Crystal; Space group; System; Method; Remark; Surface energy [J/m²]
orthorhombic FeCoB2; No. 26; (102) facet; r2SCAN meta-GGA; -; 2.2
HfGeBr3Cl3; R3; (2-1-13) surface; r2SCAN meta-GGA; -; 0.1
La2AlI3; P-6m2; (0001) surface; r2SCAN meta-GGA; -; 0.0
trigonal Cs2RbO; No. 164; (10-13) facet; r2SCAN+rVV10; perhaps lowered by a distortion; 0.1